Sc$_4$N$_2$Te$_3$ (space group #62) by r2SCAN meta-GGA => lattice constant a 6.839 Å, lattice constant b 11.24 Å, lattice constant c 10.62 Å
SnPtS2Se2 (space group C2) by r2SCAN meta-GGA => lattice constant a 8.353 Å, lattice constant b 8.719 Å, lattice constant c 4.998 Å, β of the conventional cell 121.5 °
CoPd (space group #166) by DFT (PBEsol) => lattice constant a 2.637 Å, lattice constant c 25.34 Å, density 10.80 g/cm³, mean distance to the nearest neighbour 2.505 Å, shortest distance between two atoms 2.401 Å
GaAl$_3$As$_2$P$_2$ (space group #6) by r2SCAN meta-GGA => lattice constant a 5.560 Å, lattice constant b 3.940 Å, lattice constant c 7.883 Å
chrome carbide (space group #63), Sn$_{Cr}$ (site 1 of 2), 1 in 18 by r2SCAN meta-GGA => lattice constant a 2.796 Å, lattice constant b 9.212 Å, lattice constant c 7.088 Å, mean distance from the doped site to its 4 nearest neighbours 2.229 Å, change in volume per atom 3.535 %
TiWN (space group #109) by r2SCAN meta-GGA => lattice constant a 4.240 Å, lattice constant c 7.936 Å, density 11.44 g/cm³, mean distance to the nearest neighbour 2.091 Å, shortest distance between two atoms 2.089 Å
ZrNiZn$_3$ (space group #11) by r2SCAN meta-GGA => lattice constant a 5.960 Å, lattice constant b 3.997 Å, lattice constant c 6.433 Å, density 7.743 g/cm³, mean distance to the nearest neighbour 2.501 Å, β of the conventional cell 104.4 °
Y$_3$Sc$_2$In$_3$N$_8$ (space group #8) by r2SCAN meta-GGA => lattice constant a 21.69 Å, lattice constant b 3.350 Å, lattice constant c 5.776 Å
Mo$_3$Ge$_4$Si$_2$ (space group #12), As$_{Ge}$ (next to 3 Ge, 5 Mo and 2 Si), 1 in 12 by r2SCAN meta-GGA => lattice constant a 8.709 Å, lattice constant b 3.283 Å, lattice constant c 9.863 Å, mean distance from the doped site to its 10 nearest neighbours 2.706 Å, change in volume per atom 0.262 %
SnPtS4 (space group P-3m1), Se substituting for S (site 1 of 4), 1 in 24 by r2SCAN+D3(BJ) => lattice constant a 3.607 Å, lattice constant c 22.14 Å, mean distance from the doped site to its 3 nearest neighbours 2.663 Å, change in volume per atom 0.570 %
CrNi3S4 (space group P-43m) by r2SCAN meta-GGA => lattice constant a 5.176 Å
Ga$_4$BAs$_3$Sb$_2$ (space group #8) by r2SCAN meta-GGA => lattice constant a 13.32 Å, lattice constant b 4.003 Å, lattice constant c 9.822 Å